{"formula": "GeSi5N8", "sg": "I-4", "xc": "GGA-PBE", "remark": "doubtful", "harmonic mean of the directional hole effective masses [m₀]": 1.348}
{"formula": "B₅P₂As₂Sb", "sg": "Imm2, No. 44", "xc": "HSE", "calculated E_g^dir [eV]": 1.134}
{"formula": "platinum nickel silicide PtNi₃Si₄", "sg": "Pm, No. 6", "xc": "LDA", "mean density of states in a window of roughly ±0.2 eV centred on E_F [states/eV per atom]": 0.271}
{"formula": "Ta₂Nb₂V₂C₅N", "sg": "Pm, No. 6", "case": "-1% biaxial strain in the (001) plane", "xc": "GGA-PBEsol", "mean atomic volume [Å3/atom]": 10.8}
{"formula": "yttrium indium aluminum nitride YInAlN₃", "sg": "Imm2, No. 44", "xc": "LDA", "CBM effective mass [m₀]": 0.17}
{"formula": "Ge3Si3N8", "sg": "P-6", "case": "+1% uniaxial strain along [0001]", "xc": "GGA-PBEsol", "CBM effective mass [m₀]": 0.36}
{"formula": "HfSi", "sg": "Cmmm", "case": "on the lattice of TiSi", "xc": "GGA-PBEsol", "remark": "without LO-TO splitting", "maximum zone-center phonon frequency (no LO-TO splitting) [cm^-1]": 410}
{"formula": "Zr2AgC", "sg": "P63/mmc", "case": "-1% biaxial strain in the (0001) plane", "xc": "PET-OMat-S (machine-learned potential)", "mean atomic volume [Å3/atom]": 17.2}
{"formula": "gold copper manganese antimonide AuCuMn₂Sb₂", "sg": "Cm, No. 8", "case": "+0.5% uniaxial strain along [001]", "xc": "GGA-PBE", "lattice parameter a [angstrom]": 7.641, "b lattice parameter [angstrom]": 4.430, "c lattice constant [angstrom]": 7.713, "density [g/cm3]": 8.258, "mean distance to the closest neighbouring atom [angstrom]": 2.660, "shortest Mn nearest-neighbour distance [angstrom]": 2.634}
{"formula": "SiGe", "sg": "P3m1", "case": "+2% biaxial strain in the (10-10) plane, other dimensions held", "xc": "Tersoff (force field)", "ΔE vs. the undeformed cell [meV per atom]": 10.78, "mean in-plane stress σ_∥ (positive = tensile) [GPa]": 3.888}
{"formula": "CsSrCl3", "sg": "Cm", "xc": "PET-OMAD-S+D3(BJ) (machine-learned potential)", "remark": "doubtful", "mean atomic volume [Å3/atom]": 34.0}
{"formula": "α-Si₃N₄", "measured": "Si3N4 (amorphous): electron mass 0.5 m_e (film, approximate value)", "xc": "r²SCAN", "CBM effective mass [m₀]": 0.69}
{"formula": "cobalt platinum silicide CoPtSi₂", "sg": "P4/mmm, No. 123", "xc": "r²SCAN", "remark": "doubtful: it includes the strain energy of another functional's geometry", "heat of formation [eV/atom]": -0.16}
{"formula": "Ga₂AlPAs₂", "sg": "I-4m2, No. 119", "case": "-2.4% biaxial strain in the (100) plane", "xc": "GW (G0W0@PBE)", "calculated E_gap [eV]": 1.54}
{"formula": "gallium selenide GaSe", "case": "atomically thin sheet, +2.4% biaxial strain in its plane", "xc": "HSE06@PBE", "electron affinity χ [eV]": 3.79}
{"formula": "barium manganese rhodium oxide Ba₃MnRhO₆", "sg": "C2/c, No. 15", "xc": "r²SCAN", "magnetization M [μB/atom]": 0.00}
{"formula": "tin oxide SnO₂", "sg": "Fd-3m, No. 227", "measured": "SnO2 (P42/mnm): band gap 3.5 eV (approximate)", "xc": "GW (G0W0@PBE)", "calculated E_g^dir [eV]": 4.490}
{"formula": "intermetallic PtNiAl₃", "sg": "P3m1, No. 156", "xc": "GGA-PBEsol", "mean atomic volume [Å3/atom]": 14.8}
{"formula": "ordered ZnS₀.₅Se₀.₅", "sg": "P-4m2, No. 115", "case": "+2.4% biaxial strain in the (110) plane, other dimensions held", "xc": "r²SCAN", "calculated E_g^dir [eV]": 1.794}
{"formula": "HfZrSi2O8", "sg": "I-4m2", "case": "-4.5% biaxial strain in the (110) plane", "xc": "GGA-PBEsol", "CBM effective mass [m₀]": 1.60}
{"formula": "Sr2HfNbO6", "sg": "P4/mmm", "xc": "SevenNet-l3i5 (machine-learned potential)", "mean atomic volume [Å3/atom]": 14.0}
{"formula": "SnPb₃Se₂Te₂", "sg": "Pm, No. 6", "xc": "r2SCANh", "calculated E_g^dir [eV]": 1.003}
{"formula": "body-centered cubic Nb", "case": "+2% biaxial strain in the (001) plane", "xc": "r²SCAN", "mean density of states in a window of roughly ±0.2 eV centred on E_F [states/eV per atom]": 1.491, "avg. Fermi velocity v_F [10⁵ m/s]": 5.558, "mean in-plane stress σ_∥ (positive = tensile) [GPa]": 4.099}
{"formula": "yttrium lutetium scandium oxide Y₂LuScO₆", "sg": "R3, No. 146", "case": "R3 order with 100% unlike pairs", "xc": "GGA-PBE", "calculated E_gap [eV]": 4.63}
{"formula": "Ti2Pt3Se10", "sg": "P-3m1", "case": "-1.5% biaxial strain in the (11-20) plane", "xc": "PBE+D3(BJ)", "lattice parameter a [angstrom]": 3.641, "c lattice constant [angstrom]": 25.98, "density [g/cm3]": 8.094, "mean distance to the closest neighbouring atom [angstrom]": 2.520, "shortest Ti nearest-neighbour distance [angstrom]": 2.559, "first-shell Ti bond distance (max.) [angstrom]": 2.595}
{"formula": "gadolinium yttrium germanide GdYGe₂", "sg": "Amm2, No. 38", "case": "+1% biaxial strain in the (100) plane, other dimensions held", "xc": "GGA-PBEsol", "magnetization M [μB/atom]": 1.79}
{"formula": "GeZrN₂", "sg": "P-6m2, No. 187", "xc": "PET-OMAD-S (machine-learned potential)", "remark": "without LO-TO splitting", "maximum zone-center phonon frequency (no LO-TO splitting) [cm^-1]": 520}
{"formula": "ZnSiN₂", "sg": "P3m1, No. 156", "case": "+2.25% biaxial strain in the (0001) plane, other dimensions held", "xc": "GGA-PBE", "remark": "without LO-TO splitting", "maximum zone-center phonon frequency (no LO-TO splitting) [cm^-1]": 952}
{"formula": "HfVNb2Si8", "sg": "Imm2", "xc": "GGA-PBEsol", "mean atomic volume [Å3/atom]": 14.6}
{"formula": "YScN2", "sg": "Cm", "xc": "LDA", "remark": "doubtful: it includes the strain energy of another functional's geometry", "heat of formation [eV/atom]": -2.20}
{"formula": "YScAl2O6", "sg": "P-3m1", "case": "+0.5% biaxial strain in the (10-10) plane", "xc": "GGA-PBE", "mean atomic volume [Å3/atom]": 11.4}
{"formula": "Ba2ScTaO6", "sg": "P4/mmm", "xc": "revPBE", "CBM effective mass [m₀]": 0.45}